Computed values

tetragonal Si5GeSn4 in I-4m2, tetragonal, Al at the Si position (site 3 of 3), substitution level 1/15 / TM (remark: doubtful: it includes the strain energy of another functional's geometry) / ΔE_sub 0.4 eV